Simulation summary

Task: estimate the HSE06 hybrid DFT result for Fe on Si's site in 4H-SiC [P63mc] (in its lowest form at each charge) (remark: not checked against measurements).
Answer: ΔV_rel (q = -1, EF = EV) 4.7 Å3, V_rel (q = -1, EF = CBM) 4.4 Å3, rate of change of the formation energy with equibiaxial tensile strain in (001), charge -1, Fermi level at the top of the valence band -92 meV/% and formation energy strain slope, uniaxial tension ∥ [100], q = -1, EF − E_VBM = 0 -36 meV/%